DFT results

formula, symmetry, case, theory, remark, EA [eV]
HfSnS₄, -, "P_S (next to 1 Hf and 2 Sn) in a sheet, dopant: P, 6.25%", GGA-PBEsol, doubtful, 5.85
trigonal AlGeO₃, P-31m, "(11-20) facet, 9.7 Å thick film", r2SCAN+D3(BJ)-ATM, -, 4.92
InGaTe3, Cc, "(010) surface, 19.2 Å film", GGA-PBEsol, -, 4.30
rhombohedral Th₂S₂SeH₂, R-3m, "2D form, 2-layer", HSEsol, -, 4.31
rhombohedral CsClF₆, R-3, "(11-20) facet, 15.8 Å thick film", GGA-PBEsol, -, 4.66
perovskite NaCoF₃, -, "(100) facet, 11.2 Å thick film", HSEsol, not the ground state, 2.34
CaNi2O5, Pmmn, "(100) surface, 3.6 Å film", GGA-PBEsol, -, 5.00
CdHg2Se2Te, Cmc21, "(100) surface, 13.2 Å film", r2SCAN+D3(BJ)-ATM, -, 4.56
triclinic CsVSSe₂, P-1, "(010) facet, 19.7 Å thick film", HSE, doubtful: the cell may not be fully relaxed, 2.66
monoclinic ZrSnO₄, C2/c, "(110) facet, 9.2 Å thick film", r²SCAN, -, 2.94
trigonal RbLiPdF₆, P312, "(11-20) facet, 10.5 Å thick film", BEEF-vdW, -, 7.33
cubic Fr₂NaInF₆, Fm-3m, "(110) facet, 12.7 Å thick film", r2SCAN+SOC, -, 2.15
monoclinic MoO₂Cl₂, Cc, "2D form, 1 ML", HSE, -, 5.70
monoclinic Sr₂P₂O₇, C2/m, "(110) facet, 17.0 Å thick film", vdW-DF-C09, -, 0.62
ordered InSe₀.₇₅S₀.₂₅, -, 2D form, r2SCAN+rVV10, doubtful, 4.30
MgHgS2, Cm, "(010) surface, 7.6 Å film", HISS, -, 3.85
monoclinic Mg₃WO₆, P2₁/c, "(001) facet, 11.3 Å thick film", LAK, -, 2.41
tetragonal BeCu₂I₄, I-42m, "(101) facet, 5.3 Å thick film", r2SCAN+D4, -, 2.15
rhombohedral HfSHBr, R3m, "2D form, 2-layer", HSE06+D3, doubtful, 5.49
ScInS₃, -, 2D form, OFR2, -, 4.38
rhombohedral MgHg₂Zn₂Te₅, R3m, "(11-20) facet, 8.9 Å thick film", HISS, -, 3.63
trigonal H₂P₂ZrO₆, P-3, "2D form, 1 ML", r²SCAN, -, 1.77
CsRbIn2O2, Cm, "(010) surface, 3.6 Å film", r²SCAN, "doubtful: the cells may differ in a second way, such as a distortion that only some of them made, so their differences needn't come from the stated change", 1.17
rhombohedral Ra₂AsI, R-3m, "(11-20) facet, 7.4 Å thick film", HISS, -, 2.36
Sr₂SbBr, -, "thin (001)-oriented layer, ~10 Å thick ({100} of the parent cubic lattice), outermost Sb replaced by As", HSE, -, 2.13
Na3H2I, -, "(100) film, about 9 Å thick (on the ordered crystal's own axes)", HSE, -, 0.97
AlSiCN, P3m1, "(11-20) surface, 10.8 Å film", GGA-PBEsol, -, 3.37
monoclinic ordered Cd₀.₈Hg₀.₂Te, Cm, "(010) facet, 9.2 Å thick film", GGA-PBEsol, -, 3.97
monoclinic Rb₂Te₅, C2/m, "(001) facet, 10.2 Å thick film", r²SCAN, -, 2.68
BaMgS₂, -, "thin (001)-oriented layer, around 9 Å in thickness, indices relative to the ordered structure's axes, outermost Ba exchanged for Pb", HSE, -, 3.49
monoclinic Hf₄ZrSe₈Te₂, Cm, "2D form, 2-layer", r2SCAN+D3(BJ), -, 5.01
orthorhombic LiAlSe₂, Pna2₁, "(010) facet, 12.4 Å thick film", r²SCAN, -, 2.95